According to r2SCAN shifted to the HSE06 gap + SOC, Pb(AsF6)2 (P-4m2, No. 115) has a threshold energy for direct absorption of 1 per micrometer of 6.96 eV, a calculated absorption onset relative to the band gap of 0.03 eV, a threshold energy for direct absorption of 10 per micrometer of 7.01 eV, an absorption coefficient at 589 nm from direct transitions of 0.00 per μm and a photovoltaic efficiency limit of a 0.5 μm film from direct optical transitions of 0.0 %.

At the r2SCAN shifted to the HSE06 gap level, γ-barium pentafluoroaluminate shows a threshold energy for direct absorption of 1 per micrometer of 9.97 eV, a calculated absorption onset relative to the band gap of 0.17 eV, a threshold energy for direct absorption of 10 per micrometer of 10.67 eV, an absorption coefficient at 589 nm from direct transitions of 0.00 per μm and a photovoltaic efficiency limit of a 0.5 μm film from direct optical transitions of 0.0 %.

According to r2SCAN+rVV10 shifted to the HSE06 gap, C8H12N6O4 (P2_1/c, No. 14) has a threshold energy for direct absorption of 1 per micrometer of 6.54 eV, a calculated absorption onset relative to the band gap of 0.06 eV, a threshold energy for direct absorption of 10 per micrometer of 6.76 eV, an absorption coefficient at 589 nm from direct transitions of 0.00 per μm and a photovoltaic efficiency limit of a 0.5 μm film from direct optical transitions of 0.0 %.

At the r2SCAN shifted to the HSE06 gap level, Ra3Yb4O9 (R32, No. 155) shows a threshold energy for direct absorption of 1 per micrometer of 4.26 eV, a calculated absorption onset relative to the band gap of 0.01 eV, a threshold energy for direct absorption of 10 per micrometer of 4.31 eV, an absorption coefficient at 589 nm from direct transitions of 0.00 per μm and a photovoltaic efficiency limit of a 0.5 μm film from direct optical transitions of 0.0 %.

At the r2SCAN shifted to the HSE06 gap level, Ra2AcBiO6 (R-3, No. 148) shows a threshold energy for direct absorption of 1 per micrometer of 4.00 eV, a calculated absorption onset relative to the band gap of 0.61 eV, a threshold energy for direct absorption of 10 per micrometer of 4.24 eV, an absorption coefficient at 589 nm from direct transitions of 0.00 per μm and a photovoltaic efficiency limit of a 0.5 μm film from direct optical transitions of 0.0 %.

At the r2SCAN+U+rVV10 shifted to the HSE06 gap level, NaCa2CrCl8 (P2/m, No. 10) shows a threshold energy for direct absorption of 1 per micrometer of 3.81 eV, a calculated absorption onset relative to the band gap of 0.03 eV, a threshold energy for direct absorption of 10 per micrometer of 4.85 eV, an absorption coefficient at 589 nm from direct transitions of 0.00 per μm and a photovoltaic efficiency limit of a 0.5 μm film from direct optical transitions of 0.2 %.

At the r2SCAN+rVV10 shifted to the HSE06 gap level, C24H26Cl2CoN4O16 (P-1, No. 2) shows a threshold energy for direct absorption of 1 per micrometer of 2.85 eV, a calculated absorption onset relative to the band gap of 0.03 eV, a threshold energy for direct absorption of 10 per micrometer of 3.74 eV, an absorption coefficient at 589 nm from direct transitions of 0.00 per μm and a photovoltaic efficiency limit of a 0.5 μm film from direct optical transitions of 5.8 %.

At the r2SCAN shifted to the HSE06 gap level, K2PbHgF8 (P2/m, No. 10) shows a threshold energy for direct absorption of 1 per micrometer of 4.69 eV, a calculated absorption onset relative to the band gap of 0.22 eV, a threshold energy for direct absorption of 10 per micrometer of 5.77 eV, an absorption coefficient at 589 nm from direct transitions of 0.00 per μm and a photovoltaic efficiency limit of a 0.5 μm film from direct optical transitions of 0.0 %.

According to r2SCAN+rVV10 shifted to the HSE06 gap, C12H8O3 (P-1, No. 2) has a threshold energy for direct absorption of 1 per micrometer of 3.56 eV, a calculated absorption onset relative to the band gap of 0.06 eV, a threshold energy for direct absorption of 10 per micrometer of 3.79 eV, an absorption coefficient at 589 nm from direct transitions of 0.00 per μm and a photovoltaic efficiency limit of a 0.5 μm film from direct optical transitions of 1.0 %.

According to r2SCAN+rVV10 shifted to the HSE06 gap, C24H27NO6 (P1, No. 1) has a threshold energy for direct absorption of 1 per micrometer of 3.62 eV, a calculated absorption onset relative to the band gap of 0.01 eV, a threshold energy for direct absorption of 10 per micrometer of 3.62 eV, an absorption coefficient at 589 nm from direct transitions of 0.00 per μm and a photovoltaic efficiency limit of a 0.5 μm film from direct optical transitions of 0.8 %.

According to r2SCAN shifted to the HSE06 gap, strontium pyrovanadate (Cmc2_1, No. 36) has a threshold energy for direct absorption of 1 per micrometer of 3.52 eV, a calculated absorption onset relative to the band gap of 0.71 eV, a threshold energy for direct absorption of 10 per micrometer of 3.76 eV, an absorption coefficient at 589 nm from direct transitions of 0.00 per μm and a photovoltaic efficiency limit of a 0.5 μm film from direct optical transitions of 0.9 %.

According to r2SCAN+rVV10 shifted to the HSE06 gap, CsPbYCl6 (P312, No. 149) has a threshold energy for direct absorption of 1 per micrometer of 5.64 eV, a calculated absorption onset relative to the band gap of 0.08 eV, a threshold energy for direct absorption of 10 per micrometer of 5.69 eV, an absorption coefficient at 589 nm from direct transitions of 0.00 per μm and a photovoltaic efficiency limit of a 0.5 μm film from direct optical transitions of 0.0 %.

According to r2SCAN+U shifted to the HSE06 gap, ZnV4(PO4)6 (P-1) has a threshold energy for direct absorption of 1 per micrometer of 2.81 eV, a calculated absorption onset relative to the band gap of 0.08 eV, a threshold energy for direct absorption of 10 per micrometer of 3.06 eV, an absorption coefficient at 589 nm from direct transitions of 0.00 per μm and a photovoltaic efficiency limit of a 0.5 μm film from direct optical transitions of 6.5 %.

According to r2SCAN shifted to the HSE06 gap, K3TlLa2O6 (C2/m, No. 12) has a threshold energy for direct absorption of 1 per micrometer of 3.62 eV, a calculated absorption onset relative to the band gap of 0.39 eV, a threshold energy for direct absorption of 10 per micrometer of 3.87 eV, an absorption coefficient at 589 nm from direct transitions of 0.00 per μm and a photovoltaic efficiency limit of a 0.5 μm film from direct optical transitions of 0.8 %.

According to r2SCAN+rVV10 shifted to the HSE06 gap, tin(IV) fluoride (I4/mmm, No. 139) has a threshold energy for direct absorption of 1 per micrometer of 5.88 eV, a calculated absorption onset relative to the band gap of 0.21 eV, a threshold energy for direct absorption of 10 per micrometer of 7.00 eV, an absorption coefficient at 589 nm from direct transitions of 0.00 per μm and a photovoltaic efficiency limit of a 0.5 μm film from direct optical transitions of 0.0 %.

According to r2SCAN shifted to the HSE06 gap, post-perovskite calcium stannate has a threshold energy for direct absorption of 1 per micrometer of 4.41 eV, a calculated absorption onset relative to the band gap of 0.08 eV, a threshold energy for direct absorption of 10 per micrometer of 5.31 eV, an absorption coefficient at 589 nm from direct transitions of 0.00 per μm and a photovoltaic efficiency limit of a 0.5 μm film from direct optical transitions of 0.0 %.

At the r2SCAN shifted to the HSE06 gap + SOC level, Na4PbSi2S6 (C2, No. 5) shows a threshold energy for direct absorption of 1 per micrometer of 2.93 eV, a calculated absorption onset relative to the band gap of 0.37 eV, a threshold energy for direct absorption of 10 per micrometer of 3.21 eV, an absorption coefficient at 589 nm from direct transitions of 0.00 per μm and a photovoltaic efficiency limit of a 0.5 μm film from direct optical transitions of 4.6 %.

According to r2SCAN shifted to the HSE06 gap + SOC, Ba2LaPaO6 (P2_1/c, No. 14) has a threshold energy for direct absorption of 1 per micrometer of 5.86 eV, a calculated absorption onset relative to the band gap of 0.93 eV, a threshold energy for direct absorption of 10 per micrometer of 6.56 eV, an absorption coefficient at 589 nm from direct transitions of 0.00 per μm and a photovoltaic efficiency limit of a 0.5 μm film from direct optical transitions of 0.0 %.

According to r2SCAN+rVV10 shifted to the HSE06 gap, CaNpCl6 (R-3, No. 148) has a threshold energy for direct absorption of 1 per micrometer of 3.61 eV, a calculated absorption onset relative to the band gap of 0.11 eV, a threshold energy for direct absorption of 10 per micrometer of 4.66 eV, an absorption coefficient at 589 nm from direct transitions of 0.00 per μm and a photovoltaic efficiency limit of a 0.5 μm film from direct optical transitions of 0.6 %.

According to r2SCAN shifted to the HSE06 gap, Li2AgLaCl6 (R3) has a threshold energy for direct absorption of 1 per micrometer of 5.57 eV, a calculated absorption onset relative to the band gap of 0.21 eV, a threshold energy for direct absorption of 10 per micrometer of 5.68 eV, an absorption coefficient at 589 nm from direct transitions of 0.00 per μm and a photovoltaic efficiency limit of a 0.5 μm film from direct optical transitions of 0.0 %.

At the r2SCAN+U shifted to the HSE06 gap level, Li2AlCrO4 (P2/m, No. 10) shows a threshold energy for direct absorption of 1 per micrometer of 5.68 eV, a calculated absorption onset relative to the band gap of 0.35 eV, a threshold energy for direct absorption of 10 per micrometer of 5.77 eV, an absorption coefficient at 589 nm from direct transitions of 0.00 per μm and a photovoltaic efficiency limit of a 0.5 μm film from direct optical transitions of 0.0 %.

According to r2SCAN+U shifted to the HSE06 gap, AgMgCrCl6 (P-31c, No. 163) has a threshold energy for direct absorption of 1 per micrometer of 3.36 eV, a calculated absorption onset relative to the band gap of 0.10 eV, a threshold energy for direct absorption of 10 per micrometer of 3.45 eV, an absorption coefficient at 589 nm from direct transitions of 0.00 per μm and a photovoltaic efficiency limit of a 0.5 μm film from direct optical transitions of 1.9 %.

According to r2SCAN+U shifted to the HSE06 gap, MgNiGa4O8 (R3m, No. 160) has a threshold energy for direct absorption of 1 per micrometer of 4.56 eV, a calculated absorption onset relative to the band gap of 1.28 eV, a threshold energy for direct absorption of 10 per micrometer of 5.29 eV, an absorption coefficient at 589 nm from direct transitions of 0.00 per μm and a photovoltaic efficiency limit of a 0.5 μm film from direct optical transitions of 0.1 %.

At the r2SCAN+rVV10 shifted to the HSE06 gap level, C6H6ClO2PSn (P-1, No. 2) shows a threshold energy for direct absorption of 1 per micrometer of 4.67 eV, a calculated absorption onset relative to the band gap of 0.12 eV, a threshold energy for direct absorption of 10 per micrometer of 4.97 eV, an absorption coefficient at 589 nm from direct transitions of 0.00 per μm and a photovoltaic efficiency limit of a 0.5 μm film from direct optical transitions of 0.0 %.